formula, symmetry, system, method, result
Cu3Al2, C2/m, +0.5% biaxial strain in the (001) plane, PET-OMat-S (machine-learned potential), energy difference ΔE with respect to the unstrained lattice 0.168 meV per atom; half-trace of the in-plane stress tensor (compression negative) 0.391 GPa
Ni1 Ru1 Si4, R-3m, -, GGA-PBEsol, calculated band gap 0.0 eV